Computed values

NiAl in Pm-3m, N trapped at a vacancy of Ni, N next to 1 Ni and 4 Al / DFT-r2SCAN / shortest N-Ni distance 1.92 Å / shortest N-Al distance 1.94 Å / distance of N from the nearest ideal Ni site (a vacated one) 1.24 Å